Calculated properties

Within a mean-field microkinetic model on optB88-vdW//rev-vdW-DF2 (worse than guessing on published processes), thermal ALD of Cu on Cu(111) from Cu(acac)2, then O2, then H2 (doses: 10 Pa for 2 s then 100 Pa for 10 s then 100 Pa for 10 s, with 5 s purges, acac: acetylacetonate) (remark: this model missed its lab check; the precursor already loosens a ligand as it lands; the model has no sink for the precursor's carbon, so any that stays limits growth; saturation is unsure, as dense layers rebuild the surface) is found to have a minimum ALD-window substrate temperature (50–400 °C scanned) of 100 °C.
AB-type thermal Ir ALD on Ir(211) (A = Ir(cod)(MeCp), B = O3) (doses: 10 Pa for 2 s then 100 Pa for 10 s, with 5 s purges, cod: 1,5-cyclooctadiene) was studied in a mean-field microkinetic model on optB88-vdW//rev-vdW-DF2 (worse than guessing on published processes) (remark: this model missed its lab check; every site acts as a step edge in the model; the precursor already loosens a ligand as it lands; the model has no sink for the precursor's carbon, so any that stays limits growth; crowding rests on a rough rule; saturation is unsure, as dense layers rebuild the surface; near this end, the cycles swing, perhaps falsely, and their mean is taken), where its minimum ALD-window substrate temperature (50–400 °C scanned) equals 225 °C.
thermal ALD W on W(110), pulse sequence W(CO)6 → O3 → H2 (doses: 10 Pa for 2 s then 100 Pa for 10 s then 100 Pa for 10 s, with 5 s purges) was studied in a mean-field microkinetic model on rev-vdW-DF2 (worse than guessing on published processes) (remark: this model missed its lab check; the model has no sink for the precursor's carbon, so any that stays limits growth; saturation is unsure, as dense layers rebuild the surface; rests on which adsorbates are assumed to crowd each other; the precursor may go on decomposing, so the real window may end far lower; the film may be impure), where its minimum ALD-window substrate temperature (50–400 °C scanned) equals 375 °C.
Within a mean-field microkinetic model on r2SCAN+rVV10//rev-vdW-DF2 (worse than guessing on published processes), thermal ALD of RhAl on Al/Rh-terminated RhAl(110) from [RhCl(PF3)2]2, then Al(CH3CH(CH2)CH3)3 (doses: 10 Pa for 2 s then 100 Pa for 10 s, with 5 s purges) (remark: this model missed its lab check; the window may not be saturated; growth from the precursor alone may be false; saturation is unsure, as dense layers rebuild the surface) is found to have a minimum ALD-window substrate temperature (50–400 °C scanned) of 175 °C and an atomic layer deposition window, upper temperature (scanned 50–400 °C) of 175 °C.